Simulation summary

| formula | space group | method | birefringence at 248 nm on HSE06's bands | refractive index at 248 nm on HSE06's bands |
|---|---|---|---|---|
| tetragonal AgCuHgSiS₄ | I4̄ | HSE06 | 0.325 | 2.95 |
| tetragonal AgIn₂AsS₂ | I4̄m2 | HSE06 | 0.205 | 2.85 |
| tetragonal Ag₂HgSiTe₄ | I4̄2m | HSE06 | 0.052 | 2.33 |
| ZnTe | F-43m | HSE06 | 0.000 | 3.78 |
| Cu2GeTeSe2 | Cmc21 | HSE06 | 0.183 | 2.64 |
| monoclinic Cu₂SiTe₃ | Cc | HSE06 | 0.302 | 2.58 |
| Bi3SbO7 | P-1 | HSE06 | 0.551 | 2.89 |
| tetragonal ordered Cu₂Cd₀.₅Zn₀.₅SnS₄ | P4̄2m | HSE06 | 0.068 | 3.02 |
| SnN2 | Pa-3 | HSE06 | 0.000 | 3.00 |
| tetragonal AgZn₂InTe₄ | I4̄2m | HSE06 | 0.442 | 3.03 |
| tetragonal Ag₂CdSiO₄ | I4̄ | HSE06 | 0.049 | 2.17 |